compound & case & functional & remark & H–O separation at the saddle point for the bond that forms [Å] & Si–O separation at the saddle point for the bond that forms [Å] & O–H separation at the saddle point for the bond that breaks [Å] & Si–O separation at the saddle point for the bond that breaks [Å] & lower limit of the transition-state imaginary frequency [1/cm] \\
\hline
amorphous SiO2 with 4.1 OH per nm² & reaction O-H* + Si(OH)(OtBu)3 → O-Si(OtBu)3* + H2O (Si(OH)(OtBu)3 = tris(tert-butoxy)(hydroxy)silane), 1.45 nm² cell & r2SCAN+rVV10 & one patch of a glass that a learned potential made; the slab has a lower form & 1.07 & 2.09 & 1.39 & 1.80 & 405 \\